DFT results

compound  space group  case  functional  result  experimental value
BiSb2Se2  C2/m, #12  non-spin-polarized  r2SCAN+D4  density ρ 6.74 g/cm^3; DOS at the Fermi level 0.008 per eV per atom  -
Na3LiWO5  P-1  -  r²SCAN  density ρ 4.98 g/cm^3; energy relative to competing phases -2 meV/atom; cohesive energy per atom 4.93 eV per atom  -
BrNi2Te4  R-3m, #166  -  r2SCAN+rVV10  density ρ 7.14 g/cm^3; energy relative to competing phases 17 meV/atom; cohesive energy per atom 3.33 eV per atom; DOS at the Fermi level 0.23 per eV per atom  -
Dy2InTe  P4/mmm, #123  non-spin-polarized  r²SCAN  density ρ 7.99 g/cm^3; DOS at the Fermi level 0.775 per eV per atom  -
GeScTa  P4/nmm, #129  -  GGA-PBEsol  density ρ 8.94 g/cm^3; energy relative to competing phases 7 meV/atom; DOS at the Fermi level 1.11 per eV per atom  -
CoGaZr  P-62m, #189  -  r2SCAN+rVV10  density ρ 7.94 g/cm^3; energy relative to competing phases 4 meV/atom; cohesive energy per atom 5.21 eV per atom; DOS at the Fermi level 0.59 per eV per atom  -
LaMg2  P-62m, #189  -  r2SCAN+rVV10  density ρ 3.57 g/cm^3; cohesive energy per atom 2.69 eV per atom; DOS at the Fermi level 0.944 per eV per atom  LaMg2 (Fd-3m): density 3.677 g/cm³
TaSbO5  C2/c  -  r²SCAN  density ρ 7.46 g/cm^3; energy relative to competing phases 13 meV/atom; cohesive energy per atom 5.79 eV per atom  -
Ce3NpO8  R-3m, #166  -  r²SCAN  density ρ 8.13 g/cm^3; energy relative to competing phases 1 meV/atom; cohesive energy per atom 6.96 eV per atom  -
B8Co3Cu9O24  P1, #1  -  r2SCAN+U  density ρ 4.59 g/cm^3; energy relative to competing phases 53 meV/atom  -
BaGe2Mn2  I4/mmm, #139  -  r²SCAN  density ρ 5.94 g/cm^3; energy relative to competing phases -67 meV/atom; cohesive energy per atom 3.74 eV per atom; DOS at the Fermi level 0.17 per eV per atom  -
BaTa2V2O11  R-3m  -  r2SCAN+U  density ρ 5.13 g/cm^3; energy relative to competing phases -20 meV/atom  -
CaPPt  I4_1md, #109  -  r²SCAN  density ρ 7.55 g/cm^3; energy relative to competing phases 16 meV/atom; cohesive energy per atom 4.99 eV per atom; DOS at the Fermi level 0.31 per eV per atom  -
BaO4Pb3  P-3m1, #164  -  r2SCAN+rVV10  density ρ 7.10 g/cm^3; energy relative to competing phases 132 meV/atom; cohesive energy per atom 4.45 eV per atom  -
B35 CoSn  -  -  GGA-PBEsol  density ρ 9.00 g/cm^3; energy relative to competing phases -41 meV/atom; DOS at the Fermi level 0.49 per eV per atom  -
Al6In17O36Sb  P1, #1  -  r²SCAN  density ρ 6.52 g/cm^3; energy relative to competing phases 50 meV/atom; cohesive energy per atom 4.92 eV per atom  -